r2SCAN gives an O atom (bonded to 3 Ga; 3.00 Å from the defect) at an O vacancy holding one H (charge +1; as H on metal; the missing O was bonded to 2 Ga and 1 Zn; nearest metals Ga at 1.7 Å, Zn at 1.8 Å, Ga at 3.0 Å, Zn at 3.3 Å and Ga at 3.5 Å) in amorphous Ga-Zn oxide (Ga:Zn = 2:1) (remark: not checked against measurements; a learned potential made the glass; without the cell's charged background, about 0.2 eV higher per unit of positive charge; with the core hole its sign may differ) an O 1s XPS binding energy shift (initial-state approximation) referenced to the mean of all O sites in the defect-free film of -0.16 eV and a ΔE$_{B}$(O 1s, initial state) with respect to the same site in the defect-free cell of 0.01 eV.